{"formula": "MgAl₂O₄ spinel", "sg": "Fd-3m", "case": "Ce substituting for Mg (CeMg)", "xc": "HSE06 hybrid DFT", "distance from the Ce atom to its nearest neighbour, O (charge +2) [Å]": 2.05, "displacement of the Ce atom from the lattice site (charge +2) [Å]": 0.00, "distance from the Ce atom to its nearest neighbour, O (charge +1) [Å]": 2.13, "displacement of the Ce atom from the lattice site (charge +1) [Å]": 0.01, "distance from the Ce atom to its nearest neighbour, O (charge 0) [Å]": 2.16, "displacement of the Ce atom from the lattice site (charge 0) [Å]": 0.00}
{"formula": "Pb₂ZrTiO₆", "sg": "R3m", "case": "Ce substituting for Zr (CeZr)", "xc": "r2SCAN meta-GGA", "remark": "this charge state isn't settled", "distance from the Ce atom to its nearest neighbour, O (charge +4) [Å]": 2.09, "displacement of the Ce atom from the lattice site (charge +4) [Å]": 0.16, "distance from the Ce atom to its nearest neighbour, O (charge 0) [Å]": 2.14, "displacement of the Ce atom from the lattice site (charge 0) [Å]": 0.15, "distance from the Ce atom to its nearest neighbour, O (charge -1) [Å]": 2.22, "displacement of the Ce atom from the lattice site (charge -1) [Å]": 0.02}